Task: estimate the r²SCAN+rVV10 result for ZnFeAl2Te6 (space group R-3m).
Answer: V/N 28.4 A^3/atom

Task: estimate the r2SCAN meta-GGA result for the (01-11) surface plane of Ca4Y2Mn3Al9 (space group P-3m1).
Answer: E_surf 1.16 J/m²

Q: What does r2SCAN meta-GGA give for Ca2GaSnN3 (space group Pnma)?
A: The E_f is -0.73 eV per atom.

Task: estimate the r2SCAN meta-GGA result for Zr2Mn3Ga (space group P63/mmc).
Answer: theoretical density 6.79 g/cm3, formation energy with respect to competing phases 5 meV atom⁻¹, E_coh 4.31 eV per atom and DOS at the Fermi level 0.75 per eV per atom